Computed values

Crystal  Symmetry  System  Method  Result
CuPt-ordered Ga0.5Al0.5As  -  +1% biaxial strain in the (0001) plane  DFT (PBE)  computed band gap E_g 0.50 eV
Li2VTaO6  R3  -  DFT (PBE)  E_f -2.50 eV per atom
MoReSe4  P-6m2  at 3 GPa  optB88-vdW  electronic density of states near the Fermi level (within about 0.2 eV) 0.493 states/eV per atom
Na2Pb6BiSbO12  R-3  -  DFT (PBE)  E_f -1.15 eV per atom